* tetragonal MnAg<sub>3</sub>S<sub>4</sub> (I-42m, No. 121): PBEsol+DMFT largest lasting moment of a d shell in the paramagnet 2.222 μB, largest instantaneous moment of a d shell 2.759 μB
* monoclinic Cu<sub>2</sub>BiO<sub>4</sub> (C2/c, No. 15), substitutional Sn impurity at the Bi site, 1 in 4: PBEsol+DMFT largest lasting moment of a d shell in the paramagnet 0.571 μB, largest instantaneous moment of a d shell 0.898 μB
* orthorhombic NiP<sub>2</sub> (Pnnm, No. 58), substitutional Ag impurity at the Ni site, 12.5% Ag: PBEsol+DMFT largest lasting moment of a d shell in the paramagnet 0.055 μB, largest instantaneous moment of a d shell 1.042 μB
* Cs5Nb2S4Br9 (Immm): PBEsol+DMFT largest lasting moment of a d shell in the paramagnet 0.000 μB, largest instantaneous moment of a d shell 1.593 μB
* tetragonal LaCuCoP<sub>2</sub> (I-4m2, No. 119): PBEsol+DMFT largest lasting moment of a d shell in the paramagnet 0.237 μB, largest instantaneous moment of a d shell 1.389 μB, mass enhancement of the quasiparticles 1.239
* monoclinic HZn<sub>2</sub>BO<sub>4</sub> (P2<sub>1</sub>, No. 4), substitutional Cu impurity at the Zn site (site 2 of 2), 1 in 8: PBEsol+DMFT largest lasting moment of a d shell in the paramagnet 0.959 μB, largest instantaneous moment of a d shell 0.986 μB
* Ru4FeIr4 (I4/mmm), (110) surface, 11.3 Å film: PBEsol+DMFT largest lasting moment of a d shell in the paramagnet 1.415 μB, largest instantaneous moment of a d shell 2.243 μB, mass enhancement of the quasiparticles 1.667
* orthorhombic Ta<sub>2</sub>Ti<sub>3</sub>C<sub>5</sub> (Immm, No. 71), (001)-oriented surface, 7.7 Å film: PBEsol+DMFT largest lasting moment of a d shell in the paramagnet 0.085 μB, largest instantaneous moment of a d shell 1.530 μB, mass enhancement of the quasiparticles 1.084
* AgMnBr3 (C2/m), Hg_{Ag} center, 25% Hg doping: PBEsol+DMFT largest lasting moment of a d shell in the paramagnet 4.863 μB, largest instantaneous moment of a d shell 4.876 μB
* orthorhombic CaNi<sub>2</sub>O<sub>5</sub> (Pmmn, No. 59), substitutional Cu impurity at the Ni site, 1 in 8: PBEsol+DMFT largest lasting moment of a d shell in the paramagnet 1.020 μB, largest instantaneous moment of a d shell 1.457 μB
* rhombohedral Y<sub>2</sub>NiZnO<sub>6</sub> (R-3, No. 148), substitutional Al impurity at the Zn site, 1 in 4: PBEsol+DMFT largest lasting moment of a d shell in the paramagnet 0.374 μB, largest instantaneous moment of a d shell 1.221 μB
* tetragonal CaCo<sub>2</sub>BP (I4mm, No. 107): PBEsol+DMFT largest lasting moment of a d shell in the paramagnet 0.070 μB, largest instantaneous moment of a d shell 1.379 μB